First-principles data

a •C≡Si3 center with O added close to the SiO2/4H-SiC{0001} interface (depth 1.0 Å in the 4H-SiC, SiO2 on C-face (000-1), interface 2) was studied in HSE06 (remark: one site in one model; this method missed its lab check), where its A_iso(17O) of the atom with the highest spin population, q = 0 equals -42.1 MHz.
a PtSe2-supported ZrSSe layer (S-Zr-Se bottom to top) under the AbC AcB → AbC BaC sliding transition (stacking order: bottom → top, anions: uppercase, in-plane lattices: strained to match) was studied in LDA (remark: not checked against measurements; the LDA lacks long-range dispersion), where its Eb in AbC BaC stacking equals 12.56 meV Å⁻².
tin (space group I41/amd) (β-tin-type (A5) structure, tensile loading along [001] with all remaining stresses relaxed to zero) was studied in r2SCAN (remark: past the first instability in r2SCAN), where its strain energy at 5% tensile strain equals 12.7 meV/atom, its strain energy at 7.5% tensile strain equals 25.2 meV/atom, its strain energy at 10% tensile strain equals 39.8 meV/atom, its strain energy at 12.5% tensile strain equals 55.6 meV/atom, its strain energy at 15% tensile strain equals 71.8 meV/atom and its strain energy at 17.5% tensile strain equals 87.7 meV/atom.
Within harmonic transition-state theory on r2SCAN+rVV10//rev-vdW-DF2, the elementary step (CH3)2NNH2* → N(CH3)2* + NH2* over Mo(110) in the presence of 2.7 preadsorbed CH2CHCH2 species per nm² (slab area 1.12 × 10⁻¹⁴ cm² per cell) (remark: the same calculation in rev-vdW-DF2 missed its lab check on clean surfaces' barriers; the layer rearranges into a higher form than its reference, and a lower one may exist; may be too fast, as any rise to the separated fragments isn't counted) is found to have a log10 of the forward rate constant in s⁻¹ at 200 °C of 8.3, a log10 of the forward rate constant in s⁻¹ at 300 °C of 9.0 and a log10 of the forward rate constant in s⁻¹ at 400 °C of 9.6.
F⁻ attack on a Ge(SiH3)3-OH cluster representing SiGe with Ge–O bond rupture in aqueous medium (microsolvated by 3 extra waters, 1 mol/L etchant, associative route) was studied in LC-ωPBE-D3(BJ)/SMD//B3LYP-D4 (remark: this method missed its lab check; no saddle was found, so a constrained structure stands in for it), where its Gibbs energy of activation Δ‡G for TS1 measured from the isolated reactants (formation of the Ge-F bond, 25 °C) equals 67.0 kJ/mol.
the reaction CCOH* → CCO* + H* on Ir(100) was studied in harmonic transition-state theory on rev-vdW-DF2 (remark: this method missed its lab check on barriers), where its log10 of the forward rate constant in s⁻¹ at 200 °C equals 3.6, its log10 of the forward rate constant in s⁻¹ at 300 °C equals 5.3, its log10 of the forward rate constant in s⁻¹ at 400 °C equals 6.5 and its log₁₀(k_−1/s⁻¹), reverse step, per site with θ = 1 for each reacting adsorbate, T = 300 °C equals -0.4.
The recoil ejection of F from the surface of fluorinated monoclinic HfO2(-111) surface with 18.3 F atoms per nm² (single trajectory, 11.14 eV given to the F on top of the slab (1 F-Hf bond to the surface), directed 50° off the outward normal along a random unobstructed azimuth, 1.31 nm² lateral cell, 0 K) was studied in r2SCAN molecular dynamics, where its upward displacement of the F atom at 7.96 fs equals 0.50 Å, its upward displacement of the F atom at 18.35 fs equals 1.02 Å, its upward displacement of the F atom at 30.29 fs equals 1.52 Å, its upward displacement of the F atom at 43.11 fs equals 2.01 Å and its upward displacement of the F atom at 57.76 fs equals 2.53 Å.
Yttrium impurity atoms dissolved in dimolybdenum carbide (space group Pbcn) (chemical-potential range limited by precipitation of the pure elements or by vacancies forming spontaneously, without other compounds as competing phases) was studied in RPBE on r2SCAN geometries (remark: the same calculation in r2SCAN missed its lab check), where its equilibrium activation energy Q for diffusion via Mo vacancies in the Mo-rich limit, measured from its lowest-energy site equals 4.83 eV and its equilibrium Ea for Mo-vacancy-assisted diffusion from the ground-state site, C-rich equals 4.55 eV.
An In atom (bonded to 5 O; to 6 O without the defect; 2.56 Å from the defect) at an O vacancy (charge +2; the missing O was bonded to 4 In; nearest metals In at 2.0 Å, In at 2.3 Å, In at 2.5 Å, In at 2.6 Å and In at 3.1 Å) in amorphous InGaZnO_x (In/Ga/Zn molar ratio 4/1/1) was studied in r2SCAN (remark: such values missed their lab check, which had only other elements; a learned potential made the glass; includes a lasting rearrangement of the glass), where its ¹¹⁵In quadrupole coupling C_Q (eQV_zz/h) equals 273 MHz and its ηQ equals 0.62.
Within r2SCAN with semicore states, a Ga atom (bonded to 4 O at 1.84 to 1.93 Å) in amorphous indium gallium oxide with an atomic In:Ga ratio of 1:2 (pristine, quenched model 8) (remark: such values missed their lab check; a learned potential made the glass) is found to have a ⁷¹Ga QCC (C_Q) of 23.2 MHz.
the aqueous conversion of [Mn(C2H5NO2)(OH)(H2O)4]²⁺ (octahedral, quintet, ligand bound by 1 carboxyl O, protonated at amine N) to [Mn(C2H4NO2)(H2O)4]²⁺ (octahedral, quintet, ligand bound by 1 amine N and 1 carboxyl O) (balanced by liquid water; ligand, in any protonation state: glycinate) was studied in LC-ωPBE-D3(BJ)/SMD//B3LYP-D4 with no outer waters (remark: not checked against measurements), where its standard Gibbs free energy change at 25 °C equals -1.4 kJ/mol.
Within ωB97M-V//ωB97X-D3(BJ), the gas-phase dissociation W(CO)5(CNMe)⁻ (in loosely held pieces) → W(CO)5⁻ + CNMe (CNMe: methyl isocyanide) (remark: not checked against measurements) is found to have an energy of dissociation at 0 K of 0.34 eV.
Within rev-vdW-DF2, subsurface C_i in ScSi(010) (Sc termination) (c shortest, b longest, 1.7 C atoms per nm², ground-state site at depth from 2.15 to 4.3 Å) (remark: run without spin, though it may be magnetic) is found to have a greatest distance moved by a host atom of 0.22 Å and a host deformation energy of 0.53 eV.
a Ge vacancy near the interface of Al2O3 on Ge(001) (0.6 Å into the Ge from interface 1, the upper (001) face of Ge against Al2O3, at a site bonded to 2 Ge + 2 O, Fermi level at the VBM of Ge, against Ge) was studied in r2SCAN (remark: one site in one model; the defect moves or rebonds away from this site; its rebonding leaves an atom further out short of a bond; not converged with the cell's size; not checked against measurements), where its formation energy (q = -3) equals 2.25 eV and its formation energy (q = -4) equals 2.38 eV.
NaCl-type Al0.67Sc0.33N with silicon substituting for 4.17% of the cations and carbon for 4.17% of the anions (0 GPa, Al30Sc16Si2C2N46 quasirandom supercell, single configuration) was studied in r2SCAN+rVV10, where its effective coordination number (ECN) of N equals 5.7, its mean N bond length equals 2.092 Å, its effective coordination number (ECN) of C equals 5.6 and its mean C bond length equals 2.068 Å.
An O atom (of a hydroxyl; neighbours Zn at 2.25 Å (which has 4 O), In at 2.25 Å (4 O), In at 2.40 Å (6 O); H at 0.973 Å; 0.97 Å from the defect) at interstitial H (charge -1; as a hydroxyl; nearest metals Zn at 2.5 Å, Zn at 2.7 Å, In at 2.8 Å, In at 2.8 Å and In at 2.9 Å) in amorphous In-Zn oxide (In:Zn = 5:1) was studied in LAK on r2SCAN geometries (remark: such values missed their lab check; a learned potential made the glass; it may ionize in a larger cell; metals trap two of the electrons, and in HSE06 such forms are almost never as stable as charge +1), where its C_Q(¹⁷O) equals -6.77 MHz and its ηQ equals 0.10.
Within HSE06 on r2SCAN geometries, an In atom (bonded to 6 O; 3.52 Å from the defect) at an O vacancy with one H 2.7 Å away (charge -1; as H on metal; the missing O was bonded to 4 In; the metals nearest to the vacant site are In at 1.9 Å, In at 2.3 Å, In at 2.6 Å, In at 2.7 Å and In at 2.8 Å) in amorphous In-Ga-Zn oxide (In:Ga:Zn = 3:1:1) (remark: such values missed their lab check, which had only other elements; a learned potential made the glass; it may ionize in a larger cell; metals trap two of the electrons, and in HSE06 such forms are almost never as stable as charge +1) is found to have a ¹¹⁵In quadrupole coupling C_Q (eQV_zz/h) of 387 MHz.
Within PBE0-D3(BJ)//ωB97X-D3(BJ), the gas-phase protolysis NbBr5 + (CH3)2NNH2 → Nb(CH3N(CH3)NH)Br4 + HBr (remark: the same calculation in ωB97M-V missed its lab check on activation energies) is found to have a singlet TS enthalpy relative to isolated reactants (T = 298 K) of -21.2 kJ/mol.
Within TASK on r2SCAN geometries, bromine-doped cubic ZnS (space group F-43m), 6.25% S-site substitution, 1.6×10²¹ cm⁻³ (periodic charge-neutral doping, pristine r2SCAN lattice constants, SOC not included) (remark: not checked against measurements; the mass is rough, as the band is strongly mixed) is found to have a carrier group velocity at the Fermi surface divided by that of the pristine host band, corrected for the array's zone folding of 1.18.
An O atom (bonded to 1 Ga and 3 Zn at 1.90 to 2.03 Å) in amorphous Ga-Zn oxide (Ga:Zn = 1:1) (defect-free, quenched sample 7) was studied in LAK on r2SCAN geometries (remark: such values missed their lab check; a learned potential made the glass), where its C_Q(¹⁷O) equals -2.51 MHz.
α-quartz SiO2(10-10) with 7.6 vicinal silanols per nm², after adsorbing 0.8 HCl per nm² (periodic surface cell, 1.31 nm² in area) was studied in RPBE//r2SCAN+rVV10, where its shift of the vacuum level from the unmodified surface, relative to the potential deep in the slab equals 0.16 eV.
An O atom (bonded to 2 In, 1 Ga and 1 Zn at 2.12 to 2.22 Å) in amorphous In-Ga-Zn oxide (In:Ga:Zn = 1:2:1) (defect-free, quenched sample 6) was studied in LAK on r2SCAN geometries (remark: such values missed their lab check; a learned potential made the glass), where its C_Q(¹⁷O) equals 4.10 MHz.
Within r2SCAN+rVV10, ZrO2 + 12.5 at.% Ga (cation basis), orthorhombic Pbca, antipolar, with 3.12% of O sites empty to balance the dopant charge (film constrained in plane to the (001) net of the polar phase, biaxially strained by 0%, own lowest-energy orientation, alloy modeled by one Zr28Ga4O62 SQS) is found to have a V/N_cation of 33.43 Å^3 and a (σxx + σyy)/2 with z along the plane normal, tensile positive of 3.1 GPa.
Within r2SCAN+rVV10, a freestanding rutile-type GeO2 (P42/mnm) nanosheet with (100) faces and a thickness of 6 cation layers (2×2 surface unit cell, area 51 Å², HF adsorbed on both sides, 3 on each) (remark: not checked against measurements; sensitive to the arrangement of H) is found to have a mean cation Bader charge QB in cation layer 1 from the higher-vacuum-level side of 2.58 e, a mean cation Bader charge QB in cation layer 2 from the higher-vacuum-level side of 2.59 e, a mean cation Bader charge QB in cation layer 3 from the higher-vacuum-level side of 2.59 e, a mean cation Bader charge QB in cation layer 4 from the higher-vacuum-level side of 2.59 e, a mean cation Bader charge QB in cation layer 5 from the higher-vacuum-level side of 2.59 e and a mean cation Bader charge QB in cation layer 6 from the higher-vacuum-level side of 2.58 e.
Within r2SCAN, O_i point defect near the interface of a-HfO2 on a-InGa3Zn2O8 (3.1 Å deep in a-HfO2 from interface 1, 1 Hf + 2 O bonded in charge state +2, 4 Hf bonded in charge state -2, EF = VBM of amorphous InGa3Zn2O8, O2-molecule chemical potential) (remark: one site in one model; includes a wider rearrangement of the stack; the defect moves or rebonds away from this site; not converged with the cell's size; its depth differs with its charge; not checked against measurements) is found to have a formation energy (q = -2) of 3.02 eV.
An O atom (bonded to 1 In, 1 Ga and 2 Zn; 3.21 Å from the defect) at interstitial H (charge +1; as a hydroxyl; nearest metals Zn at 2.4 Å, Zn at 2.5 Å, In at 2.5 Å, Ga at 2.7 Å and In at 2.7 Å) in amorphous InGaZnO_x (In/Ga/Zn molar ratio 2/1/3) was studied in r2SCAN (remark: not checked against measurements; a learned potential made the glass; includes a lasting rearrangement of the glass; without the cell's charged background, about 0.2 eV higher per unit of positive charge; with the core hole its sign may differ), where its O 1s XPS binding energy shift (initial-state approximation) referenced to the mean of all O sites in the defect-free film equals -0.31 eV and its O 1s binding energy shift without final-state effects, relative to the same atom in the absence of the defect equals 0.05 eV.
Within r2SCAN, an O atom (bonded to 1 Ga and 2 Zn; 3.06 Å from the defect) at interstitial H (charge -1; as a hydroxyl; nearest metals Ga at 2.4 Å, Ga at 2.4 Å, Zn at 2.6 Å, Ga at 3.2 Å and Ga at 3.3 Å) in amorphous InGaZnO4 (cooled at 3 K/ps) (remark: not checked against measurements; a learned potential made the glass; it may ionize in a larger cell; metals trap two of the electrons, and in HSE06 such forms are almost never as stable as charge +1; without the cell's charged background, about 0.2 eV higher per unit of positive charge; with the core hole its sign may differ) is found to have an O 1s XPS binding energy shift (initial-state approximation) referenced to the mean of all O sites in the defect-free film of -0.27 eV and an O 1s binding energy shift without final-state effects, relative to the same atom in the absence of the defect of 0.02 eV.
Within r2SCAN on HSE06 geometries, N on C's site next to Ti on Si's site in 4H-SiC (space group P63mc) (4H polytype, charge 0, spin 1/2, on the hexagonal site of C and the quasi-cubic site of Si, about Cs symmetry, nucleus: Si with 4 C at 1.85 to 1.91 Å, 3.22 Å from the atom with the most spin) (remark: the isotropic part lacks core polarization) is found to have a ²⁹Si a_iso of -43.8 MHz and a silicon-29 dipolar hyperfine coupling constant (A∥ − A_iso)/2 of -1.77 MHz.
An ordered monolayer of the alkyne C20H38 (R-C≡CH → RCC* + ½ H2, R = octadecyl) on pristine (111) facet of Pt (4.28 × 10¹⁴ molecules/cm², 2 per cell) was studied in BEEF-vdW on rev-vdW-DF2 geometries (remark: this kind of calculation missed its lab check; such changes were mostly too negative; includes a rearrangement of the surface), where its work function change upon coating equals -2.02 eV.
Within r2SCAN, substitutional Al on the Cd site at a perfect screw dislocation in cadmium telluride (space group F-43m) (Burgers vector 1/2⟨110⟩, line along ⟨110⟩, core structure: shuffle set, in the middle of a six-membered ring, one defect per 18.5 Å of line) is found to have a distance between aluminum and its closest atom in the bulk, charge +1 of 2.66 Å and a Löwdin charge of Al in the bulk, charge state +1 of 0.26 e.
W-O bond breaking by acid hydrolysis (H3O⁺, aqueous) in the WO2(OH)-OWO2OH cluster model of WO3 (hydrolytic pathway, 1 M etchant, 2 added explicit waters) was studied in LC-ωPBE-D3(BJ)/SMD//B3LYP-D4 (remark: this method missed its lab check; the change with temperature is unreliable; rough, as its top isn't a saddle; the metal has fewer neighbors than in many solids, so may react far more easily than its film; the metal may hold too few waters; ωB97M-V's barriers on metals are below measured ones; forms with a further bridge, which can be much lower, were left out), where its log10 of the Eyring rate constant per bond (s⁻¹) at 80 °C and 1 M etchant equals 8.4 and its log10 of the Eyring rate constant per bond (s⁻¹) at 160 °C and 1 M etchant equals 7.6.
Within r2SCAN, an O atom (bonded to 1 In and 2 Ga; 2.31 Å from the defect) at an O vacancy holding two H (charge 0; as two H on metals; the missing O was bonded to 1 In and 2 Ga; nearest metals Ga at 1.6 Å, Ga at 2.1 Å, In at 2.4 Å, Ga at 3.2 Å and Ga at 3.6 Å) in amorphous indium gallium oxide with an atomic In:Ga ratio of 1:5 (remark: such values missed their lab check; a learned potential made the glass) is found to have a C_Q(¹⁷O) of 4.90 MHz and a ηQ of 0.45.